{"formula": "monoclinic Br1 I3 Ru1", "sg": "#11", "xc": "r2SCAN+rVV10", "hole mass along the b-axis [m_e]": 1.5, "hole effective mass along a direction 22° from [10−1] [m_e]": 1.9, "hole effective mass along a direction 18° from [101] [m_e]": 3.5}
{"formula": "monoclinic C₄H₁₇B₁₁", "sg": "#11", "xc": "r2SCAN+rVV10", "hole mass along the b-axis [m_e]": 1.5, "m*_h (∥ [101]) [m_e]": 2.2}
{"formula": "hexagonal Ge2 K3 O7 Sc1", "sg": "#194", "xc": "r2SCAN meta-GGA", "m_h* (ab plane) [m_e]": 1.6}
{"formula": "orthorhombic C₄H₂F₂N₂O₃", "sg": "#19", "xc": "r2SCAN+rVV10", "m_h* (∥ c) [m_e]": 7.3, "hole mass along the b-axis [m_e]": 8.0, "hole effective mass along the a axis [m_e]": 28}
{"formula": "trigonal As2 Be1 Ge1 Na2", "sg": "#156", "xc": "r2SCAN meta-GGA", "m_h* (ab plane) [m_e]": 1.5, "m_h* (∥ c) [m_e]": 0.30}
{"formula": "tetragonal Cl1 F5 Rb2 Tc1", "sg": "#107", "xc": "r2SCAN meta-GGA", "m_h* (ab plane) [m_e]": 28}
{"formula": "C24H22Na2O12P4", "sg": "P-1", "xc": "r2SCAN+rVV10", "m*_h (∥ [1−10]) [m_e]": 4.1, "hole effective mass along a direction 30° from [110] [m_e]": 32}
{"formula": "BaMnV2O8", "sg": "C2/m", "xc": "r2SCAN+U", "hole mass along the b-axis [m_e]": 1.2, "hole effective mass along a direction 8° from [10−1] [m_e]": 3.8, "m*_h (∥ [101]) [m_e]": 14}
{"formula": "tetragonal Ba1 H4 Rb2", "sg": "#122", "xc": "r2SCAN meta-GGA", "m_h* (ab plane) [m_e]": 4.3, "m_h* (∥ c) [m_e]": 1.8}
{"formula": "Mg2MnSbO6", "sg": "P21/m", "xc": "r2SCAN+U", "m_h* (∥ c) [m_e]": 2.7, "hole mass along the b-axis [m_e]": 3.2}
{"formula": "Mn4Si5O15", "sg": "P-1", "xc": "r2SCAN+U", "hole mass m_h at 16° off the b-axis [m_e]": 9.5, "hole effective mass at 13° from the a axis [m_e]": 13}
{"formula": "monoclinic Ba1 N4 Th1 W1", "sg": "#11", "xc": "r2SCAN meta-GGA", "hole mass along the b-axis [m_e]": 1.7, "hole effective mass at 2° from the a axis [m_e]": 6.6, "hole effective mass m_h* at 2° from the (001) normal [m_e]": 17}
{"formula": "monoclinic Ca1 Nb10 O18", "sg": "#7", "xc": "r2SCAN meta-GGA", "hole effective mass along a direction 6° from [101] [m_e]": 1.5, "hole effective mass along a direction 11° from [10−1] [m_e]": 3.6, "hole mass along the b-axis [m_e]": 3.9}
{"formula": "rhombohedral Cl6 Pd1 Sr1", "sg": "#166", "xc": "r2SCAN+rVV10", "m_h* (ab plane) [m_e]": 1.4, "m_h* (∥ c) [m_e]": 3.6}
{"formula": "MgFe2O2(BO3)", "sg": "Pbam", "xc": "r2SCAN+U", "m_h* (∥ c) [m_e]": 13, "hole effective mass along the a axis [m_e]": 26}
{"formula": "monoclinic O1 Si2 Sr6", "sg": "#14", "xc": "r2SCAN meta-GGA", "hole mass 7° off the c-axis [m_e]": 1.3, "hole mass along the b-axis [m_e]": 3.2, "effective mass of holes at 7° to the bc-plane normal [m_e]": 4.8}